{"compound": "Co7Ir5", "space_group": "Pmm2", "system": "neutral cobalt-site vacancy (site 4 of 7), supercell size: 48 atoms, chemical potential limit: Ir-rich", "method": "DFT-PBEsol", "E_f [eV]": 2.11}
{"compound": "Sr2PdCu3Sn4", "space_group": "P-4m2", "system": "neutral Cu vacancy (4-fold site), 30-atom cell, from the pure elements", "method": "DFT-HSE06", "remark": "doubtful: it includes the strain energy of another functional's geometry", "E_f [eV]": 0.62}
{"compound": "ordered Cd0.5Hg0.5S0.5Te0.5", "space_group": "P3m1", "system": "neutral sulfur-site vacancy (site 2 of 3), 36-atom cell, chemical potentials of the pure elements", "method": "SevenNet-0 (machine-learned potential)", "E_f [eV]": 1.34}
{"compound": "B2Cu2O6Sr", "space_group": "I4/mcm", "system": "neutral fluorine interstitial, 44-atom cell, chemical potentials of the pure elements", "method": "DFT-r2SCAN", "remark": "not the ground state", "E_f [eV]": -1.87}
{"compound": "BiPt2Sb", "space_group": "P-6m2", "system": "neutral platinum self-interstitial, 32-atom cell, chemical potentials of the pure elements", "method": "MACE-MPA-0 (machine-learned potential)", "E_f [eV]": 0.74}
{"compound": "La2P2PdPt", "space_group": "P-6m2", "system": "neutral lanthanum-site vacancy, 24-atom cell, chemical potentials of the pure elements", "method": "DFT-PBEsol", "E_f [eV]": 4.69}
{"compound": "ordered W0.5Mo0.5Si", "space_group": "P4mm", "system": "neutral antisite molybdenum on the tungsten sublattice, 32-atom cell, chemical potentials of the pure elements", "method": "PET-OMat-S (machine-learned potential)", "E_f [eV]": -0.24}
{"compound": "Ag2SrZn", "space_group": "R3m", "system": "neutral silver self-interstitial, 32-atom cell, chemical potentials of the pure elements", "method": "PET-OMAD-S (machine-learned potential)", "E_f [eV]": 0.01}
{"compound": "Br6Cs2MnSr", "space_group": "P-3m1", "system": "neutral bromine self-interstitial, 30-atom cell, chemical potentials of the pure elements", "method": "DFT-r2SCAN", "E_f [eV]": -0.01}
{"compound": "ordered W0.5Mo0.5Ge0.5Si1.5", "space_group": "P4/mmm", "system": "neutral silicon-site vacancy (next to 1 Ge, 4 Mo, 4 Si and 1 W), 48-atom cell, chemical potentials of the pure elements", "method": "DFT-HSE06", "remark": "doubtful: it includes the strain energy of another functional's geometry", "E_f [eV]": 3.31}
{"compound": "La2Ni3Si4Zn", "space_group": "P-4m2", "system": "neutral silicon-site vacancy (site 3 of 3), 30-atom cell, chemical potentials of the pure elements", "method": "BEEF-vdW", "remark": "doubtful: it includes the strain energy of another functional's geometry", "E_f [eV]": 2.38}
{"compound": "Mg2InGa", "space_group": "P4/mmm", "system": "neutral Ga vacancy, 32-atom cell, from the pure elements", "method": "GAM", "E_f [eV]": 1.78}
{"compound": "Al3Fe2", "space_group": "I4/mmm", "system": "neutral iron-site vacancy, supercell size: 25 atoms, chemical potential limit: Fe-rich", "method": "DFT (LDA)", "remark": "doubtful: it includes the strain energy of another functional's geometry", "E_f [eV]": 1.41}
{"compound": "O4TaV", "space_group": "I-4m2", "system": "neutral vanadium-site vacancy, 30-atom cell, chemical potentials of the pure elements", "method": "DFT-r2SCAN", "E_f [eV]": 3.36}
{"compound": "FeRhNi6", "space_group": "P-6m2", "system": "neutral Fe-on-Ni antisite (site 2 of 2), 24-atom cell, from the pure elements", "method": "DFT-r2SCAN", "E_f [eV]": -0.09}
{"compound": "Ti10VSb5", "space_group": "C2", "system": "neutral Ti vacancy (15-fold site), 32-atom cell, from the pure elements", "method": "DFT-PBEsol", "E_f [eV]": 2.03}